Calculated properties

With DFT (r2SCAN), we obtain for the 42 In atoms in In-Ga-Zn oxide (amorphous, 3:1:1 metal atomic ratio) (defect-free, quenched sample 6) (remark: not checked against measurements; a learned potential made the glass) an average initial-state In 1s binding energy shift of the 18 atoms coordinated by 5 O, relative to the average over all In atoms of 0.12 eV and an average initial-state In 1s binding energy shift of the 23 atoms coordinated by 6 O, relative to the average over all In atoms of -0.09 eV.